When Sc$_{4}$AsS$_{3}$ [I4/mmm] is calculated with HSEsol, the density of states N(E) averaged over approximately E$_{F}$ ± 0.4 eV is 0.393 states/eV per atom.